Computed values

Q: What does DFT-r2SCAN give for a nanosheet of TiTe₅ (Cmcm) (1 layer thick) (remark: doubtful: it includes the strain energy of another functional's geometry)?
A: The formation energy is -0.4 eV/atom.

Task: estimate the MACE-MPA-0 (machine-learned potential) result for Co₃WTi₄ (P4/mmm).
Answer: formation energy -0.3 eV/atom

Task: estimate the DFT-r2SCAN result for cobalt pyrophosphate (Co₂P₂O₇) (C2/m).
Answer: formation energy -2.0 eV/atom

Task: estimate the DFT-PBEsol result for PtKRbTe₂ (Imm2).
Answer: formation energy -0.8 eV/atom

Task: estimate the SevenNet-0 (machine-learned potential) result for IrCoAl2 (P4/mmm).
Answer: formation energy -0.8 eV/atom

Q: What does AM05 give for Hf₂CBi (P6₃/mmc) (remark: doubtful: it includes the strain energy of another functional's geometry)?
A: The formation energy is -0.7 eV/atom.

Q: What does DFT-PBEsol give for V₄Ba₃O₁₃ (C2/c)?
A: The formation energy is -2.8 eV/atom.

Q: What does DFT-PBEsol give for Bi₆SbAs₃Se₄ (P1)?
A: The formation energy is -0.1 eV/atom.

Task: estimate the DFT-PBEsol result for Y6C2NTe3 (C2/m).
Answer: formation energy -1.1 eV/atom

Q: What does DFT-PBEsol give for NiIr₄Ru₄ (I4/mmm)?
A: The formation energy is 0.0 eV/atom.

Q: What does SevenNet-0 (machine-learned potential) give for Ga₂ZnPdSc₄ (R-3m)?
A: The formation energy is -0.7 eV/atom.

Task: estimate the r²SCAN+D4 result for Cd2Hg3STe4 (Cm) (remark: doubtful: it includes the strain energy of another functional's geometry).
Answer: formation energy -0.3 eV/atom

Q: What does MACE-MPA-0 (machine-learned potential) give for CoTi₃Zr₃Se₂ (P-62m)?
A: The formation energy is -0.7 eV/atom.

Q: What does PET-OMAD-S (machine-learned potential) give for HgCd₅Te₆ (P31m)?
A: The formation energy is -0.3 eV/atom.

Task: estimate the r²SCAN+D3(BJ)-ATM result for BaCaTe4 (P4/nbm).
Answer: formation energy -1.3 eV/atom

Task: estimate the PET-MAD-S 1.6 (machine-learned potential) result for PdGe₃P₂ (P1).
Answer: formation energy -0.2 eV/atom